According to r2SCAN, Ca₂F₇Na₂ in P-4m2 has an average Bader volume per Na atom of 8.3 Å^3, an average Bader volume per Ca atom of 11.6 Å^3 and an average Bader volume per F atom of 15.6 Å^3.

At the r2SCAN+U level, Mo₄O₁₁Sm₄ in Pbam shows a formation energy from the elements of -2.76 eV/atom.

At the r2SCAN level, AlAu₄BaGa₂ in R-3m shows an unscreened Drude ħω_p of 5.37 eV, a lowest unscreened intraband plasma energy over electric-field directions of 2.27 eV, a lowest bulk plasmon energy of 11.05 eV, a −ε′/ε″ (633 nm) of 0.29, a solar absorptivity of the opaque material of 32 % and a visible light transmittance of a 10 nm film of 20 %.

At the r2SCAN level, CuHfLa₂S₅ in Cmc2₁ shows an average Bader volume per La atom of 20.5 Å^3, an average Bader volume per Cu atom of 12.5 Å^3, an average Bader volume per Hf atom of 13.0 Å^3 and an average Bader volume per S atom of 24.5 Å^3.

According to r2SCAN+rVV10, MoSb₂Y₆ in P-62m has an intraband plasma frequency of 1.86 eV, a root-mean-square Fermi velocity of 2.67 ×10⁵ m/s, a ρ·λ of 39.8 ×10⁻¹⁶ Ω m², an ωp,min of 1.84 eV, a largest intraband plasma frequency of 1.91 eV and a resistivity scaling figure of merit ρλ for the best axis of 39.5 ×10⁻¹⁶ Ω m².

At the r2SCAN+rVV10 level, NbS₄Ti in C2/m shows an unscreened Drude ħω_p of 3.42 eV, a lowest unscreened intraband plasma energy over electric-field directions of 1.36 eV, a lowest bulk plasmon energy of 21.07 eV, an onset of interband transitions of 0.42 eV, a solar absorptivity of the opaque material of 61 % and a visible light transmittance of a 10 nm film of 48 %.

At the r2SCAN level, Cu₃LaSi in I4mm shows a σ_abs/V for a small spherical nanoparticle in water at λ = 400–700 nm of 22 μm²/μm³ and a σ_abs/V for a small spherical nanoparticle in water at λ = 700–1350 nm of 4.9 μm²/μm³.

At the r2SCAN level, TiCoIrPt in Pmmm shows a DOS at the Fermi level (SOC included) of 0.41 per eV per atom and a cohesive energy Ec including the spin-orbit interaction of 5.90 eV/atom.

At the r2SCAN level, Ge₃Y₂Zn₂ in Cmcm shows a σ_abs/V for a small spherical nanoparticle in water at λ = 400–700 nm of 11 μm²/μm³ and a σ_abs/V for a small spherical nanoparticle in water at λ = 700–1350 nm of 4.4 μm²/μm³.

According to r2SCAN, Ni₆VZn in P4/mmm (remark: metallic, and in good metals electrons carry most of the heat) has a B/G of 2.17, a longitudinal wave speed cL of 6.26 km s⁻¹, a transverse sound velocity of 3.34 km s⁻¹, a Debye-averaged speed of sound of 3.73 km s⁻¹, a Debye temperature (ΘD) of 502 K and a minimal lattice thermal conductivity (k_min) of 1.5 W/m·K.

According to r2SCAN+rVV10, MgTeO₃·6H₂O in R3 has a calculated direct gap Eg,dir with spin-orbit coupling included of 4.74 eV.

According to HSE06, CsF₆NaW in P-31c has a calculated smallest direct gap of 2.08 eV.